First-principles data

We ran r²SCAN+D4 on tricopper silicide(0001) [No. 194] (8.1 Å film) (remark: doubtful) and found that its workfunction is 4.8 eV.
We ran DFT-HSE06 on the (001) surface of CaPdIn2 [Cmcm] (11.6 Å film) and found that its workfunction is 4.1 eV.
We ran r²SCAN+SOC on Pd8SbP2(100) [No. 12] (3.5 Å film) and found that its workfunction is 4.6 eV.
We ran DFT-r2SCAN on the (110) surface of Y8Al [I4/mmm] (14.8 Å film) and found that its workfunction is 3.0 eV.
When Nb4B2SnS(11-20) [No. 187] (6.6 Å film) is calculated with r²SCAN+SOC, the workfunction is 4.1 eV.
When Ca3PdIn3Sn2(10-10) [No. 189] (13.1 Å film) is calculated with rev-vdW-DF2, the workfunction is 3.4 eV.
When the (100) surface of CrIr [Pmma] (12.5 Å film) is calculated with DFT-HSE06, the workfunction is 4.9 eV.
We ran rev-vdW-DF2 on CaRuIrSi2(100) [No. 119] (4.1 Å film) and found that its workfunction is 4.3 eV.